Mn3Fe (Pmmm), (001) surface | r²SCAN | surface formation energy: 1.74 J/m^2
(010) O7Sc2Si2 surface (P2_1/c, monoclinic) | r2SCAN+rVV10 | surface formation energy: 1.28 J/m^2
(21-30) AlO3Y surface (P6_3cm, hexagonal) | r²SCAN | surface formation energy: 0.98 J/m^2
(210) AgCl6CsGe2 surface (Pa-3, cubic) | r²SCAN | surface formation energy: 0.10 J/m^2
(001) CdCs2Sn surface (P4_2/m, tetragonal) | r2SCAN+rVV10 | surface formation energy: 0.20 J/m^2
(203) Ge3O4Sc4Zn surface (P-4m2, tetragonal) | PBEsol | surface formation energy: 1.01 J/m^2
TlInGaI3 (P21/m), (011) surface | r2SCAN+rVV10 | surface formation energy: 0.25 J/m^2
(40-1) GaNb2O8Sc surface (Cm, monoclinic) | r²SCAN | surface formation energy: 0.86 J/m^2
Os4AlSi3 (R3), (10-11) surface | r²SCAN | surface formation energy: 2.55 J/m^2
Lu2AsTe (P63/mmc), (10-11) surface | r2SCAN+rVV10 | surface formation energy: 1.21 J/m^2
Fe3Ni (R-3m), (13-41) surface | r²SCAN | surface formation energy: 2.57 J/m^2
(201) LuS2 surface (P2_1/c, monoclinic) | r2SCAN+rVV10 | surface formation energy: 0.89 J/m^2
PbLa2Te4 (I-42d), (110) surface | r2SCAN+rVV10 | surface formation energy: 0.59 J/m^2
(001) GdO3Ta surface (P2_1, monoclinic) | r²SCAN (remark: may be polar) | surface formation energy: 1.80 J/m^2
Rb2BrCl5 (P21/m), (010) surface | r2SCAN+rVV10 | surface formation energy: 0.17 J/m^2
(011) Cs2F5NbO2 surface (Fmm2, orthorhombic) | r2SCAN+rVV10 | surface formation energy: 0.17 J/m^2
(100) CuGaGe2P4 surface (I-42m, tetragonal) | r²SCAN | surface formation energy: 1.04 J/m^2
Cu2Se (P-1), (001) surface | r2SCAN+rVV10 | surface formation energy: 0.22 J/m^2
(211) CdP2 surface (I4_122, tetragonal) | r²SCAN (remark: may be polar) | surface formation energy: 0.64 J/m^2
(120) As8Cd3MgSi4 surface (P1, triclinic) | r²SCAN | surface formation energy: 0.59 J/m^2
(211) Ga2SSi surface (I-42d, tetragonal) | r²SCAN | surface formation energy: 0.79 J/m^2
(20-1) Cu6KNaS4 surface (C2/m, monoclinic) | r2SCAN+rVV10 | surface formation energy: 0.66 J/m^2
(001) BiP surface (C2/m, monoclinic) | PBEsol | surface formation energy: 0.09 J/m^2
(01-12) Mg4O surface (R-3m, rhombohedral) | r²SCAN | surface formation energy: 0.66 J/m^2